- α-cristobalite SiO2(101) slab bearing 4.9 single silanols (≡Si-OH) per square nanometer of surface, gain peak (mostly the C-H stretch of CH2 bonded to C and N) in the infrared difference spectrum (after less before, reacting groups only, field normal to the surface, 20 cm-1 line width) of the step O-H* + SiMe3(NEt2) → O-SiMe2(NEt2)* + CH4, slab model with a cell area of 1.6 nm²: r2SCAN+rVV10 (remark: such values missed their lab check in r2SCAN+rVV10; the product may have lower forms) harmonic wavenumber 2976 cm-1
- V_O–F complex near the a-HfO2/a-SiO2 interface, 1.5 Å into the a-SiO2 from interface 1: DFT-HSE06 (remark: one site in one model) net spin moment (charge state 0) 1 μB, length of the F atom's shortest bond, to Si (charge state 0) 1.620 Å, intrinsic atomic orbital (IAO) charge of the F atom (charge state 0) -0.49 e, largest Hirshfeld spin of one atom, on Hf (charge state 0) 0.42 μB